Cu3Al2RhO6 (C2/m) by PBEsol -> average distance between Rh and its 6 nearest neighbours 2.036 Å, average distance between Al and its 6 nearest neighbours 1.911 Å